formula  method  remark  result
amorphous germanium-tellurium-selenium (42 at.% Ge, 29 at.% Te and 29 at.% Se)  r2SCAN+rVV10  a learned potential made the glass  density 4.99 g/cm³
iron-cobalt-aluminum-zirconium metallic glass (45 at.% Fe, 28 at.% Co, 15 at.% Al and 12 at.% Zr)  DFT-r2SCAN  a learned potential made the glass  harmonic heat capacity (500 K) 0.426 J/(g K); harmonic heat capacity (600 K) 0.431 J/(g K)
amorphous Sc-doped SiO2 (22 cation % Sc)  DFT-HSE06  a learned potential made the glass  calculated gap with tail states 5.720 eV
amorphous Zn53Sn30Si17 oxide  r2SCAN+rVV10  a learned potential made the glass; this method failed its lab check; its conductivities tend to be low  Allen-Feldman thermal conductivity (100 K) 0.426 W/(m K); Allen-Feldman thermal conductivity (150 K) 0.553 W/(m K); Allen-Feldman thermal conductivity (200 K) 0.636 W/(m K); Allen-Feldman thermal conductivity (250 K) 0.693 W/(m K); Allen-Feldman thermal conductivity (400 K) 0.780 W/(m K); Allen-Feldman thermal conductivity (500 K) 0.807 W/(m K)